Calculated properties

At the RPA@r2SCAN level, Al1 O1 Sc3 (space group Pm-3m, no. 221) (remark: doubtful: it includes the strain energy of another functional's geometry) shows a formation enthalpy of -1.50 eV atom⁻¹.